DFT results

Within transition-state theory on rev-vdW-DF2//r2SCAN+rVV10, trichloro(cyclopentadienyl)hafnium adsorbed on bare W(110) slab (1.13 nm² surface unit cell) (remark: this method missed its lab check on desorption; the adsorbed molecule has a nearly broken bond) is found to have an Arrhenius activation energy of molecular desorption at 250 °C of 2.77 eV, a log10 of the first-order rate constant for molecular desorption in s⁻¹ at 150 °C of -14.8, a log10 of the first-order rate constant for molecular desorption in s⁻¹ at 250 °C of -8.5, a log10 of the first-order rate constant for molecular desorption in s⁻¹ at 350 °C of -4.2 and a log10 of the first-order rate constant for molecular desorption in s⁻¹ at 450 °C of -1.1.
the aqueous cleavage of the Si-O bond of Si(OSiH3)(OH)2-OSiH3 (a cluster model of SiO2) by water (helped by acetic acid) (extra explicit waters: 3, etchant: 1 M, mechanism: associative) was studied in PBE0-D3(BJ)/SMD//B3LYP-D4 (remark: this method missed its lab check), where its reactant-complex free energy at 25 °C, referenced to the free reactants equals 8.8 kJ/mol, its first transition-state free energy referenced to the reactants at infinite separation (silicon–oxygen bond formation, 25 °C) equals 62.5 kJ/mol, its ΔG of the first intermediate (adduct) vs. separated reactants at 25 °C equals 54.1 kJ/mol, its Gibbs free energy of the second intermediate (adduct) relative to the separated reactants at 25 °C equals 74.4 kJ/mol, its G(INT3, adduct) − G(separated reactants) at 25 °C equals 74.2 kJ/mol and its Gibbs free energy of the product complex relative to the separated reactants at 25 °C equals 26.5 kJ/mol.
Within r2SCAN + T-matrix and Boltzmann transport, the W$_\text{Al}$ defect in 2H-aluminum nitride (isotropic average, defect density 1e20 cm-3, +1 charge state, 2 unpaired spins, electron-phonon scattering not included) (remark: this method missed its lab check on dopants that give free carriers; the defect's scattering is probably a little low; leaves out scattering by the defect's spin or reorientation) is found to have a relative decrease in lattice thermal conductivity κ$_{L}$ at 300 K of 69 % and a thermal resistivity increment ΔW (300 K) of 6.4 m K/kW.
Within B2GP-PLYP-D3(BJ)//ωB97X-D3(BJ), gaseous ReH3 (name: rhenium trihydride) (remark: not checked against measurements; the ion may have a lower form) is found to have a first VDE of the corresponding monoanion of 1.41 eV.
Within B2GP-PLYP-D3(BJ)//ωB97X-D3(BJ), the gas-phase dissociative electron attachment e⁻ + SiH2Cl → SiHCl⁻ + H (remark: not checked against measurements) is found to have a minimum energy thermochemically required for the reaction at 0 K of 1.39 eV.
vanadium on Mo's site in free-standing monolayer 2H-MoS2 was studied in HSE06 hybrid DFT (remark: such sites, shapes and spins missed their lab check), where its overall spin moment when the charge is -1 equals 0.0 Bohr magnetons, its shortest V–S bond length, charge state -1 equals 2.33 angstrom and its Bader partial charge on the V atom, cell charge -1 equals 1.47 e.
the Ca-Mg-Pd compound Ca$_{2}$MgPd$_{2}$ in Immm (r2SCAN-relaxed structure, a < b < c) was studied in LAK + Boltzmann transport with a constant mean free path (remark: not checked against measurements), where its three-axis average of the transverse orbital MR at a field-mean free path product of 100 T nm equals 1.4 %, its three-axis average of the transverse orbital MR at a field-mean free path product of 1000 T nm equals 33 %, its relative resistivity change from orbital motion in a longitudinal magnetic field, averaged over three axes at Bℓ = 100 T nm equals 0.79 % and its relative resistivity change from orbital motion in a longitudinal magnetic field, averaged over three axes at Bℓ = 1000 T nm equals 14 %.
Within r2SCAN meta-GGA, a Ga atom (bonded to 4 O; 2.51 Å from the defect) at interstitial H (charge -1; as a hydroxyl; nearest metals Ga at 2.3 Å, Ga at 2.5 Å, In at 2.7 Å, In at 2.9 Å and Ga at 2.9 Å) in a-InGaZnO$_{4}$ model prepared by cooling at 3 K/ps (remark: such values missed their lab check; a learned potential made the glass; it may ionize in a larger cell; metals trap two of the electrons, and in HSE06 such forms are almost never as stable as charge +1; includes a lasting rearrangement of the glass) is found to have a nuclear quadrupole coupling constant C_Q of ⁷¹Ga of -16.8 MHz and a quadrupolar asymmetry parameter η$_{Q}$ of 0.35.
Within harmonic transition-state theory on RPBE//rev-vdW-DF2, the reaction Cu(CH3N(CH3)CH2C(CH3)O)(dmap)* → Cu(dmap)* + CH3N(CH3)CH2C(CH3)O* on Cu(111) (dmap: 1-dimethylamino-2-propoxide) (remark: no saddle was found on the path) is found to have a log10 of the rate constant of the forward reaction in s⁻¹ at 200 °C of 9.3, a log10 of the rate constant of the forward reaction in s⁻¹ at 300 °C of 10.0, a log10 of the rate constant of the forward reaction in s⁻¹ at 400 °C of 10.5 and a log10 of the reverse rate constant in s⁻¹ at 300 °C, per site at unit coverages of 13.1.
Within transition-state theory on rev-vdW-DF2//r2SCAN+rVV10, the reaction PH2(tBu) → PH(tBu)* + H* (PH2(tBu) = (tert-butyl)phosphine) on bare Si(100), with buckled dimers (p(2×2)) (1.18 nm² cell, gas at 10 Pa) (remark: this method missed its lab check on sticking probabilities; a by-product's leaving isn't counted; a lower path may exist; the product can fall back, so it assumes a further step that takes 1 s) is found to have a log₁₀ of the net reaction rate per surface site (s⁻¹) at 150 °C, side reactions ignored of 4.2, a log₁₀ of the net reaction rate per surface site (s⁻¹) at 250 °C, side reactions ignored of 3.6, a log₁₀ of the net reaction rate per surface site (s⁻¹) at 350 °C, side reactions ignored of 2.1 and a log₁₀ of the net reaction rate per surface site (s⁻¹) at 450 °C, side reactions ignored of 0.1.
The Pb$_\text{Zr}$ defect in ordered Hf$_{0.5}$Zr$_{0.5}$O$_{2}$ in Cmmm was studied in DD-RSH-CAM (remark: this charge state isn't settled), where its d$_{min}$(Pb–O), q = -2 equals 2.33 angstrom and its displacement of Pb from the lattice site in charge state -2 equals 0.00 angstrom.
The band of the bend of OH bonded to Si (mixed with the motion of the slab's own bonds; the lower in wavenumber of 2 such; one mode per cell) at the reacting site before the step O-SiH2I* + H2O → O-SiH2(OH)* + HI (earlier: SiH2I2 binds at O-H and loses I as HI) on α-cristobalite SiO$_{2}$(101) with a single-silanol density of 4.9 nm⁻² (1.6 nm² supercell) was studied in rev-vdW-DF2 (remark: not checked against measurements; less sure, as it couples to atoms that were held), where its infrared intensity I$_{⊥}$ (per cell, field perpendicular to the surface plane) equals 3.0 km/mol.
hydrolytic scission by liquid water of the silicon–nitrogen bond in SiH$_{2}$(NH$_{2}$)-NHSiH$_{3}$ (a cluster representing hydrogen-rich nitride or polysilazane) (3 additional explicit water molecules, pure water, associative mechanism) was studied in ωB97M-V/C-PCM//B3LYP-D4 (remark: this method missed its lab check; no saddle was found, so a constrained structure stands in for it), where its Gibbs free energy of the fourth transition state (Si-N bond cleavage) relative to the separated reactants at 25 °C equals 13.5 kJ/mol.
Within PBE0-D3(BJ)/SMD//B3LYP-D4 with no outer waters, the aqueous conversion of [ZnF(OH)(H2O)3] (trigonal bipyramidal, singlet) to [ZnF(OH)(H2O)4] (octahedral, singlet) (balanced by liquid water) (remark: not checked against measurements) is found to have a ΔG° at 25 °C of 16.4 kJ/mol.
Ge-doped rutile TiO$_{2}$ (1 Ge replacing Ti in 16 formula units) (under stress-free conditions) was studied in DFT-LDA (remark: not checked against measurements), where its formation energy from 0.937 rutile TiO$_{2}$ and 0.063 rutile GeO$_{2}$ equals 11.3 meV per formula unit.
Within r2SCAN+rVV10, the Cu monomer on Co(0001) with a quarter of the first-layer atoms replaced by W (remark: this method missed its lab check on metal adatoms; the added element's arrangement is assumed) is found to have an adatom adsorption energy E$_{ads}$ (gas-phase atom as zero, negative if bound) of -3.635 eV.
a periodic (001) heterostructure of alternating B1-phase MgO and BeO layers (alternating layers 5 and 1 cation planes thick, mechanically free) was studied in HSE06 on r2SCAN+rVV10 geometries (remark: not checked against measurements), where its ΔE vs. 0.833 rocksalt MgO + 0.167 wurtzite BeO equals 197.7 meV per formula unit.
an isolated slab with 6 metal-atom layers built from bulk P42/nmc HfO$_{2}$ in the (001) orientation (indexed using lattice constants 3.6 × 3.6 × 5.2 Å, double-sided O adsorption as peroxo species, +2 O per face per lateral cell of 25 Å²) was studied in r2SCAN+rVV10 (remark: not checked against measurements; it may have no barrier to the lower form; only metastable), where its avg. bond length (cation layer no. 1 from the higher-vacuum-level surface) equals 2.092 angstrom, its avg. bond length (cation layer no. 2 from the higher-vacuum-level surface) equals 2.107 angstrom, its avg. bond length (cation layer no. 3 from the higher-vacuum-level surface) equals 2.131 angstrom, its avg. bond length (cation layer no. 4 from the higher-vacuum-level surface) equals 2.138 angstrom, its avg. bond length (cation layer no. 5 from the higher-vacuum-level surface) equals 2.138 angstrom and its avg. bond length (cation layer no. 6 from the higher-vacuum-level surface) equals 2.181 angstrom.
the (112)[1-10] symmetric tilt GB of θ-CuAl$_{2}$ with an interstitial C solute (area per solute atom of 0.83 nm²) was studied in r2SCAN meta-GGA (remark: not checked against measurements; the fracture surfaces are metastable), where its effect of solute on work of separation, per solute atom, Rice-Wang (positive = cohesion-enhancing, negative = embrittling), ground-state solute site on either fracture surface equals -0.02 eV, its Δ(2γ_int), solute at its most stable site on either fracture surface equals 0.00 J m⁻² and its FS segregation energy of the solute from an interstitial site in bulk CuAl$_{2}$, minimum-energy site on either fracture surface (negative = bound) equals -0.31 eV.
Within r2SCAN meta-GGA, the Ge$_\text{Al}$ defect in nickel monoaluminide (NiAl) in Pm-3m is found to have a Bader charge on Ge of -0.14 e, a Ge site moment, m(Ge) of 0.0 Bohr magnetons, a relaxation volume of 0.5 Å3, a d$_{min}$(Ge-Ni) of 2.45 angstrom and a d$_{min}$(Ge-Al) of 2.90 angstrom.
wurtzite AlN with La on 8.33% of the cation sites ((0001) film at -2% biaxial strain, one quasi-random Al44La4N48 cell) was studied in DFT-LDA (remark: the same calculation in HSE06 missed its lab check), where its calculated band gap (counting any defect levels) equals 2.93 eV.
Within optB88-vdW//rev-vdW-DF2, the reaction Ti(C6H6)2* → Ti(cyclo[CCHCHCHCHCH])(C6H6)* + H* on Si-terminated C49-TiSi2(021) (axes a < c < b) (remark: the same calculation in rev-vdW-DF2 missed its lab check) is found to have an activation energy from the adsorbed reactant of 0.55 eV and an E$_{TS}$ − E(gas-phase reactant) of -0.46 eV.
Butylphosphonic acid adsorbed on amorphous Al$_{2}$O$_{3}$ with 7.2 OH/nm² (1.11 nm² surface unit cell) was studied in HSE06-D3(BJ)//r2SCAN+rVV10 (remark: not checked against measurements; one patch of a glass that a learned potential made; the slab has a lower form), where its adsorption energy for molecular (undissociated) adsorption, negative if favorable equals -2.58 eV.
The reaction [C4H9S]* + Mo(NMe2)4 → NMe2* + [C4H9S]Mo(NMe2)3 (Mo(NMe2)4 = tetrakis(dimethylamido)molybdenum) at a full inhibitor layer of butanethiol (bound by BuSH → C4H9S* + ½ H2; 5.9 per nm²) on bare Mo(110) slab (at a gas pressure of 10 Pa, in a 1.54 nm² simulation cell) was studied in transition-state theory on rev-vdW-DF2//r2SCAN+rVV10 (remark: not checked against measurements; an inhibitor lifts off the surface, over an unknown barrier; from a constrained structure, not a true saddle; with estimated vibrations), where its log10 of the forward rate constant from the adsorbed state (s⁻¹) at 250 °C equals -59.6.
Within a mean-field microkinetic model on optB88-vdW//rev-vdW-DF2 (worse than guessing on published processes), NiSi-on-NiSi(111) thermal ALD (Ni/Si-terminated starting surface, NiCl$_{2}$ pulse then Si$_{2}$H$_{6}$ pulse) (doses: 10 Pa for 2 s then 100 Pa for 10 s, with 5 s purges) (remark: this model missed its lab check; growth from the precursor alone may be false; some by-products' volatility is assumed; self-limited growth, off the film's composition, with solid NiCl2 favoured; not yet steady) is found to have a net growth per cycle (GPC) of Ni at 100 °C of 0.22 atoms/nm² and a net growth per cycle (GPC) of Si at 100 °C of 0.00 atoms/nm².
The Si$_\text{i}$ defect in rhodium silicide (RhSi) in P2$_{1}$3 ((Si-Si)_Si split interstitial, lowest-energy form found) was studied in PBEsol + dilute-defect thermodynamics with r2SCAN vibrations (remark: not checked against measurements), where its log10 of the equilibrium defect concentration per lattice site at 400 °C in the stoichiometric crystal equals -39.1, its log10 c$_{eq}$ (per lattice site) at 400 °C, Rh-rich by 0.2 at.% equals -44.4 and its log10 c$_{eq}$ (per lattice site) at 400 °C, Si-rich by 0.2 at.% equals -32.3.
Within r2SCAN+rVV10, the reaction Hf(NEtMe)4 → C12H31HfN4* + H* (by C-H scission, with the H going to the surface's N; Hf(NEtMe)4 = tetrakis(ethylmethylamido)hafnium) on bare TiN(100) (1.16 nm² cell) (remark: this method missed its lab check on barriers; crowded by its periodic images) is found to have an activation energy from the adsorbed state of 1.23 eV and a ΔE$_{TS}$ (vs. separated reactants) of -1.65 eV.
Interstitial B in ferroelectric LiNbO3 in R3c was studied in HSE06 hybrid DFT (remark: a lower state may be missing; a less sure level; the host's gap is unsure; this method missed its lab check), where its trap level E$_{t}$ − E$_{v}$ (3+/2+) equals 4.23 eV and its trap depth E$_{c}$ − E$_{t}$ (3+/2+) equals 1.00 eV.
An O atom (neighbours Ga at 1.95 Å (which has 5 O), In at 2.05 Å (5 O), In at 2.15 Å (6 O), In at 2.35 Å (4 O); 2.9 Å from the defect) at an O vacancy (charge 0; the missing O was bonded to 3 In and 1 Zn; nearest metals Zn at 1.6 Å, In at 1.9 Å, In at 2.5 Å, In at 2.9 Å and In at 3.1 Å) in amorphous In-Ga-Zn-O (In:Ga:Zn = 3:1:2) (1 eV smearing, energy calibration from the experimental ZnO peak position) was studied in LAK with a full core hole on r2SCAN geometries (remark: such values missed their lab check; a learned potential made the glass; it may ionize in a larger cell), where its X-ray absorption onset E$_{onset}$ at the O K edge (0.25 Mb criterion) equals 531.89 eV, its centre of gravity of the oxygen K-edge X-ray absorption spectrum over 528–548 eV equals 538.56 eV, its O K-edge XANES peak energy (peak 1 of 4) equals 534.2 eV, its E$_{peak}$ (O K-edge XAS, 2nd of 4 peaks) equals 536.4 eV, its O K-edge XANES peak position (peak 3 of 4) equals 539.4 eV and its O K-edge XAS peak position (4th of 4 peaks) equals 543.8 eV.
The reaction Si-O + HF → Si-F + H-O of one molecule with one Si-O bond in methylated silica glass (SiCOH) with three Si atoms per methyl group (simulation cell Si$_{30}$C$_{10}$O$_{55}$H$_{30}$) (precursor state, intact molecule beside a representative 1.62 Å bond in a 132° Si–O–Si bridge, target Si bound to 4 O, departing O to 2 Si) was studied in r2SCAN+rVV10 (remark: the glass is a bond-switching model), where its net Bader charge of the silicon atom under attack equals 3.27 e, its Bader charge of the leaving oxygen equals -1.62 e, its AIM charge on the fluorine atom from the reactant molecule equals -0.79 e and its QTAIM charge of the transferred H atom equals 0.76 e.
wurtzite-type AlN with Y substituting 8.33% of the cations in c-axis-oriented columns (free of stress, Al$_{44}$Y$_{4}$N$_{48}$ per cell, easiest unconstrained route found for 180° polarization switching in 48 formula units) was studied in HSE06 on r2SCAN+rVV10 geometries, where its calculated band gap (at the transition state) equals 4.67 eV.
Within r2SCAN on HSE06 geometries, a vacancy of Si in HfSiO4 in I41/amd (charge 0, spin 1, about C1 symmetry, nucleus: Si with 4 O at 1.62 to 1.64 Å, 3.08 Å from the atom with the most spin) (remark: a lower, rearranged state exists; the state is in doubt) is found to have an atomic spin population (Voronoi partitioning) of 0.000 electrons.